CH<sub>3</sub>CH(CH<sub>3</sub>)NH(a) → CH<sub>3</sub>CH(CH<sub>3</sub>)N(a) + H(a) on the Al-terminated (100) face of NiAl by r2SCAN+rVV10//rev-vdW-DF2 (remark: not checked against measurements) → reaction energy (each species adsorbed separately) 0.36 eV
bond scission in Al(CH<sub>3</sub>)<sub>3</sub>* to give Al(CH<sub>3</sub>)<sub>2</sub>* and CH<sub>3</sub>* on Al-terminated Al<sub>3</sub>Ti(110) with a pre-existing F adlayer of 15.0 atoms per nm², in-plane cell area 1.4 nm² by optB88-vdW//rev-vdW-DF2 (remark: this method puts whole depositions too far uphill; the surface itself rearranges; the layer rearranges into a lower form than its reference; the layer has a lower arrangement that the search missed; may include a further rebuilding of the surface) → reaction energy (each species adsorbed separately) -1.68 eV
bare AlN(10-10) facet, reaction ZnEt2 → ZnEt* + Et* (dissociative adsorption), A = 0.93 nm² per surface cell by ωB97M-V//r2SCAN+rVV10 (remark: not checked against measurements) → reaction energy (from the separated reactants to the product) -2.89 eV
reaction Zr(MeCp)2* + H* → Zr(MeCp)* + MeCpH* on Si-terminated ZrSi2(021) (axes c < a < b), MeCpH: 1-methylcyclopentadiene by optB88-vdW//rev-vdW-DF2 (remark: this method puts whole depositions too far uphill) → reaction energy (each species adsorbed separately) -0.10 eV
reaction Cu(cyclo[CCHCHCHCH])* → Cu* + cyclo[CCHCHCHCH]* on Al/Cu-terminated θ-CuAl2(101) by optB88-vdW//rev-vdW-DF2 (remark: this method puts whole depositions too far uphill) → reaction energy (each species adsorbed separately) -0.19 eV
bond scission of adsorbed CH<sub>3</sub>Cl that gives CH<sub>3</sub>* and Cl* on copper (111) by r2SCAN+rVV10//rev-vdW-DF2 (remark: not checked against measurements) → reaction energy (each species adsorbed separately) -1.23 eV
the reaction HCOOH* → HCO* + OH* on Ru(0001) precovered with 1.3 dmbd per nm², 1.59 nm² cell, dmbd: 2,3-dimethylbutadiene by RPBE//rev-vdW-DF2 (remark: not checked against measurements; an adsorbed state may be short-lived) → reaction energy (each species adsorbed separately) -0.03 eV
the reaction H2O* + I* → HI* + OH* on Si/Ti-terminated Ti5Si3(0001) by rev-vdW-DF2 (remark: not checked against measurements; the program warned about an electronic state) → reaction energy (each species adsorbed separately) 0.62 eV
a-Ga<sub>2</sub>O<sub>3</sub>, reaction Ga-O + H2S → Ga-SH + H-O of one molecule with one Ga-O bond, for one representative 2.01 Å Ga–O bond, attacked Ga coordinated by 6 O, leaving O by 3 Ga, at 107° and 131° to the breaking bond by rev-vdW-DF2 on r2SCAN+rVV10 geometries (remark: the same calculation in r2SCAN+rVV10 missed its lab check on reaction energies; a learned potential made the glass; other bonds change too; the search is unsure in glasses with a metal) → reaction energy (from the free gas and the empty glass, negative if favourable) 1.51 eV
ZrO<sub>2</sub>(-111) (monoclinic, fluorinated surface, 18.0 F/nm²), ligand transfer F* + AlCl(CH3)2 → Cl* + AlF(CH3)2, which hands Cl to a top Zr atom (originally bonded to 5 F and 3 O; already with 2 Cl in place of as many F), surface area of 1.33 nm² per cell by ωB97M-V//r2SCAN+rVV10 (remark: not checked against measurements; the ligand ends on another atom; the starting surface has a lower form; the surface is metastable, as it has a lower form) → reaction energy (from the most strongly bound state found to the separated products) 2.05 eV
the reaction AlH2(acac)* → AlH2* + acac* on Al-terminated Ni2Al3(10-11), acac: acetylacetonate by optB88-vdW//rev-vdW-DF2 (remark: this method puts whole depositions too far uphill; a bond is so stretched that an adsorbate may be little more than its pieces) → reaction energy (each species adsorbed separately) 0.37 eV
anatase TiO<sub>2</sub>(001) ALD starting surface with 4.7 terminal hydroxyls (OH) per nm², reaction O-H* + O-Ti(OtBu)3* → (O)2Ti(OtBu)2* + tBuOH (later ligand exchange; following O-H* + Ti(OtBu)4 → O-Ti(OtBu)3* + tBuOH; the grafted Ti is bonded to one O and one OH of the surface), A = 1.28 nm² per surface cell by HSE06-D3(BJ)//r2SCAN+rVV10 (remark: not checked against measurements) → reaction energy (to the separated products) 1.55 eV, reaction energy (to the separated products, at the best site found) 0.59 eV, reaction energy (to the adsorbed products, before desorption) 0.14 eV, desorption energy of the gaseous product 1.41 eV
amorphous Al2SiO5, reaction Al-O + NH3 → Al-NH2 + H-O of one molecule with one Al-O bond, lowest found in a search over such bonds by PBE0-D3(BJ) on r2SCAN+rVV10 geometries (remark: the same calculation in r2SCAN+rVV10 missed its lab check on reaction energies; a learned potential made the glass; the search is unsure in glasses with a metal; the attacked bond doesn't fully break) → reaction energy (from the free gas and the empty glass, negative if favourable) -1.28 eV
the reaction CHNC* → CH* + CN* on Sc/Si-terminated ScSi(010) (axes c < a < b) by optB88-vdW//rev-vdW-DF2 (remark: not checked against measurements) → reaction energy (each species adsorbed separately) -1.13 eV
SiH<sub>2</sub>I<sub>2</sub>* dissociation to SiH<sub>2</sub>I* + I* on the (10-12) face of Si-terminated NbSi<sub>2</sub> carrying 7.8 CH<sub>3</sub>O per nm², in-plane cell area 1.53 nm² by r2SCAN+rVV10//rev-vdW-DF2 (remark: not checked against measurements; the surface itself rearranges; it may split as it lands; the layer rearranges into a higher form than its reference, and a lower one may exist; an adsorbed state may be short-lived) → reaction energy (each species adsorbed separately) 0.81 eV
surface reaction HCOOH(ads) → HCO(ads) + OH(ads) on (CH<sub>3</sub>)<sub>3</sub>CN-covered Mo(110) (2.9 (CH<sub>3</sub>)<sub>3</sub>CN per nm²), in-plane cell area 1.75 nm² by rev-vdW-DF2 (remark: not checked against measurements) → reaction energy (each species adsorbed separately) -1.46 eV